| formula | symmetry | system | functional | density of states within about 0.4 eV of the Fermi level [states/eV per atom] |
|---|---|---|---|---|
| PdAu₃Ag₅Sn₃ | P3m1, #156 | substitutional copper on the palladium site, 1-in-4 replacement | HISS | 0.284 |